Simulation summary

Compound & Space group & Method & Result \\
\hline
RbCu$_2$Br$_2$Cl & Cmcm, no. 63 & r²SCAN+rVV10 shifted to the HSE06 gap & a-axis refractive index at 589 nm 1.88; refractive index along the b axis at 589 nm 1.87; c-axis refractive index at 589 nm 1.90 \\
Y3AsSe6 & Cmc21 & r²SCAN+rVV10 shifted to the HSE06 gap & a-axis refractive index at 589 nm 3.30; refractive index along the b axis at 589 nm 3.72; c-axis refractive index at 589 nm 4.07 \\
CrAmOS2 & C2/m & r²SCAN shifted to the HSE06 gap & refractive index at 589 nm for light polarized at 8° to a 3.21; refractive index approximately perpendicular to (001) at a wavelength of 589 nm 3.45; refractive index along the b axis at 589 nm 3.69 \\
Ta$_2$TeO$_8$ & C2/m, no. 12 & r²SCAN shifted to the HSE06 gap & refractive index at 589 nm for light polarized at 37° to a 1.89; refractive index along the b axis at 589 nm 1.90; n at 589 nm along the indicatrix axis 46° from the crystallographic c axis 2.01 \\
NiFeTeO$_6$ & P4$_2$nm, no. 102 & r²SCAN+U shifted to the HSE06 gap & ordinary-ray index of refraction at a wavelength of 589 nm 1.07; c-axis refractive index at 589 nm 0.55 \\
YSi$_3$N$_5$ & P2$_1$2$_1$2$_1$, no. 19 & r²SCAN shifted to the HSE06 gap & a-axis refractive index at 589 nm 2.17; refractive index along the b axis at 589 nm 2.17; c-axis refractive index at 589 nm 2.16 \\
CaCeNb$_2$O$_8$ (calcium cerium niobium oxide) & I$\bar{4}$, no. 82 & r²SCAN shifted to the HSE06 gap & ordinary-ray index of refraction at a wavelength of 589 nm 2.34; c-axis refractive index at 589 nm 2.26 \\
NaPb2AcSe4 & I4/mmm & r²SCAN+rVV10 shifted to the HSE06 gap & ordinary-ray index of refraction at a wavelength of 589 nm 4.16; c-axis refractive index at 589 nm 4.06 \\
PdGeTe$_3$ & C2/m, no. 12 & r²SCAN+rVV10 shifted to the HSE06 gap & refractive index at 589 nm for light polarized at 7° to a 3.23; refractive index approximately perpendicular to (001) at a wavelength of 589 nm 4.50; refractive index along the b axis at 589 nm 5.19 \\
Y$_3$BSe$_6$ & Cmc2$_1$, no. 36 & r²SCAN+rVV10 shifted to the HSE06 gap & a-axis refractive index at 589 nm 2.90; refractive index along the b axis at 589 nm 2.80; c-axis refractive index at 589 nm 2.84 \\
C$_4$H$_3$N$_3$O$_4$Zn & Pca2$_1$, no. 29 & r²SCAN+rVV10 shifted to the HSE06 gap & a-axis refractive index at 589 nm 2.02; refractive index along the b axis at 589 nm 1.76; c-axis refractive index at 589 nm 1.86 \\
Mg$_{30}$NiCrO$_{32}$ (magnesium nickel chromium oxide) & P4/mmm, no. 123 & r²SCAN+U shifted to the HSE06 gap & ordinary-ray index of refraction at a wavelength of 589 nm 1.71; c-axis refractive index at 589 nm 1.72 \\
K$_2$NdPmTe$_4$ (potassium neodymium promethium telluride) & P2/m, no. 10 & r²SCAN+rVV10 shifted to the HSE06 gap & refractive index along c* at a wavelength of 589 nm 2.63; refractive index along the b axis at 589 nm 2.99; a-axis refractive index at 589 nm 2.99 \\
C15H16AgN3O3S & P-1 & r²SCAN+rVV10 shifted to the HSE06 gap & refractive index at 589 nm for light polarized at 29° to a 1.59; principal refractive index at 589 nm (48° from b) 1.97; n at 589 nm along the indicatrix axis 27° from the crystallographic c axis 2.07 \\
Ag$_2$MgGeSe$_4$ & I$\bar{4}$, no. 82 & r²SCAN+rVV10 shifted to the HSE06 gap & ordinary-ray index of refraction at a wavelength of 589 nm 3.01; c-axis refractive index at 589 nm 2.91 \\
RbAgScBr$_5$ (rubidium silver scandium bromide) & C2/c, no. 15 & r²SCAN+rVV10 shifted to the HSE06 gap & refractive index at 589 nm for light polarized at 30° to a 1.93; n at 589 nm along the indicatrix axis 47° from the crystallographic c axis 1.98; refractive index along the b axis at 589 nm 1.99 \\
C10H9CdNO8 & P-1 & r²SCAN+rVV10 shifted to the HSE06 gap & refractive index at 589 nm for light polarized at 43° to a 1.56; refractive index at 589 nm for light polarized at 49° to a 1.84; n at 589 nm along the indicatrix axis 30° from the crystallographic c axis 1.85 \\
K$_2$UW$_2$O$_{10}$ (potassium uranium tungsten oxide) & Pnma, no. 62 & r²SCAN shifted to the HSE06 gap & a-axis refractive index at 589 nm 1.97; refractive index along the b axis at 589 nm 2.00; c-axis refractive index at 589 nm 2.01 \\
Li$_2$USnCl$_8$ (lithium uranium tin chloride) & P$\bar{1}$, no. 2 & r²SCAN+U shifted to the HSE06 gap & principal refractive index at 589 nm (32° from b) 1.77; refractive index at 589 nm for light polarized at 37° to a 1.85; n at 589 nm along the indicatrix axis 4° from the crystallographic c axis 1.89 \\
K3NaV2O7 & C2/m & r²SCAN shifted to the HSE06 gap & n at 589 nm along the indicatrix axis 35° from the crystallographic c axis 1.74; refractive index along the b axis at 589 nm 1.84; refractive index at 589 nm for light polarized at 24° to a 1.86 \\
Y2O2Te & I4/mmm & r²SCAN shifted to the HSE06 gap & ordinary-ray index of refraction at a wavelength of 589 nm 2.79; c-axis refractive index at 589 nm 2.44 \\
NiCoCrO$_4$ (nickel cobalt chromium oxide) & P4$_1$, no. 76 & r²SCAN+U shifted to the HSE06 gap & ordinary-ray index of refraction at a wavelength of 589 nm 2.35; c-axis refractive index at 589 nm 2.37 \\
Ti(NO$_3$)$_4$ & P2$_1$/c, no. 14 & r²SCAN+rVV10 shifted to the HSE06 gap & refractive index along the b axis at 589 nm 1.79; n at 589 nm along the indicatrix axis 4° from the crystallographic c axis 1.80; refractive index at 589 nm for light polarized almost perpendicular to the bc plane 1.83 \\
PbInNpBr$_6$ (lead indium neptunium bromide) & P$\bar{3}$1c, no. 163 & r²SCAN+rVV10 shifted to the HSE06 gap & ordinary-ray index of refraction at a wavelength of 589 nm 2.01; c-axis refractive index at 589 nm 2.00 \\